{"compound": "a (001) superlattice of rutile TiO2 and GeO2", "system": "2 and 2 cation planes in turn, stress-free", "method": "LDA", "remark": "not checked against measurements", "energy with respect to 0.5 rutile TiO2 + 0.5 rutile GeO2 [meV per formula unit]": 131.1}